Computed values

When N on O's site next to interstitial H in α-quartz SiO2 [P3221] (charge +1, spin 1/2, about C1 symmetry, nucleus: O with 2 Si at 1.59 to 1.63 Å, 2.62 Å from the atom with the most spin) is calculated with r²SCAN on HSE06 geometries, the ¹⁷O quadrupole coupling constant is -4.82 MHz and the Voronoi spin population of the atom is 0.028 electrons. We ran r²SCAN on HSE06 geometries on a defect pair of a titanium-for-hafnium substitution and a vacancy on the oxygen sublattice in monoclinic hafnium oxide (charge 0, spin 1, on the O site with 3 Hf at a mean 2.08 Å, about C1 symmetry, nucleus: O with 4 Hf at 2.12 to 2.32 Å, 4.33 Å from the atom with the most spin) and found that its ¹⁷O quadrupole coupling constant is -1.04 MHz and its Voronoi spin population of the atom is 0.057 electrons.